Computed values

Measurements on bulk CsBr (Pm-3m) find a band gap of 7.18 eV. When the (11-20) surface of CsBr (space group P63/mmc) (12.4 Å film) is calculated with rMS-RPBEl, the computed band gap is 4.1 eV.

When La2Pt3InGe4 (space group P-4m2, #115) is calculated with HSEsol, the density of states within about 0.4 eV of the Fermi energy is 0.276 states/eV per atom.